ZrO2 in the polar orthorhombic Pca2_1 structure with La replacing 12.5% and Ge replacing 6.25% of the cations, charge-balanced by vacancies on 3.12% of the O sites, zero external stress, single Zr26La4Ge2O62 SQS cell, concerted ferroelectric switching via tetragonal geometry by r²SCAN+rVV10 (remark: not checked against measurements; the polar phase is strongly distorted; a more distorted form of the stress-free polar phase is lower; the tetragonal structure is distorted; the reversed state isn't stable) => barrier to the t-phase 9.9 meV per formula unit